Simulation summary

Formula; System; Method; Remark; Result
Si–N bond scission by aqueous HF/HCl in the SiN_x model cluster Si(NH2)2(OH)-N(SiH3)2; microsolvated by 3 additional H2O, c(preassociated etchant) = 1 mol/L, associative path; PBE0-D3(BJ)/SMD//B3LYP-D4; this method missed its lab check; "G_rel of the 4th intermediate (adduct, 25 °C, separated reactants as reference) -64.8 kJ mol⁻¹; G_rel (TS5, H transfer, 25 °C, zero at separated reactants) -39.9 kJ mol⁻¹; relative free energy ΔG of the adduct IM5 at 25 °C (separated reactants taken as zero) -91.5 kJ mol⁻¹; relative free energy of TS6 (Si-N scission, 25 °C, isolated reactants = 0) -73.7 kJ mol⁻¹; free energy of the product complex with respect to the isolated reactants at 25 °C -132.2 kJ mol⁻¹"
the aqueous cleavage of the Si-O bond of SiF3-OSi(OH)3 (a cluster model of SiO2) by F⁻; 6 further explicit waters, etchant at 1 mol/L, associative path; PBE0-D3(BJ)/SMD//B3LYP-D4; this method missed its lab check; "G_rel of the 4th intermediate (adduct, 25 °C, separated reactants as reference) -21.2 kJ mol⁻¹; G(TS5, Si–O cleavage) − G(separated reactants) at 25 °C -13.2 kJ mol⁻¹; free energy of the product complex with respect to the isolated reactants at 25 °C -35.1 kJ mol⁻¹"
Si-N cleavage reaction in silicon nitride wet etching by aqueous H2PO4⁻ (model cluster Si(NH2)F2-N(SiH3)2); associative attack at 1 molar etchant, with 3 more water molecules included explicitly; LC-ωPBE-D3(BJ)/SMD//B3LYP-D4; this method missed its lab check; "G_rel of the 4th intermediate (adduct, 25 °C, separated reactants as reference) -42.5 kJ mol⁻¹; G_rel (TS5, H transfer, 25 °C, zero at separated reactants) -28.7 kJ mol⁻¹; relative free energy ΔG of the adduct IM5 at 25 °C (separated reactants taken as zero) -44.8 kJ mol⁻¹; relative free energy of TS6 (Si-N scission, 25 °C, isolated reactants = 0) -18.6 kJ mol⁻¹; free energy of the product complex with respect to the isolated reactants at 25 °C -60.7 kJ mol⁻¹"
Si-N bond-breaking reaction in wet etching of silicon nitride by aqueous F⁻ (cluster model Si(NH2)2(OH)-NH2); associative attack at 1 molar etchant, with 3 more water molecules included explicitly; LC-ωPBE-D3(BJ)/SMD//B3LYP-D4; this method missed its lab check; "G_rel of the 4th intermediate (adduct, 25 °C, separated reactants as reference) 36.4 kJ mol⁻¹; relative free energy ΔG of the adduct IM5 at 25 °C (separated reactants taken as zero) 36.5 kJ mol⁻¹"